DFT results

Compound	Case	Theory	Shortest bond length from Al to the ligand's carbonyl O [Å]	Longest bond length from Al to the ligand's carbonyl O [Å]	Bond length from Al to water [Å]
Al(C₅H₇O₂)₂(H₂O)₂⁺ (aq)	octahedral, singlet, ligand bound by 4 carbonyl O; ligand, in any protonation state: acetylacetonate	B3LYP-D4/C-PCM with no outer waters	1.850	1.870	1.979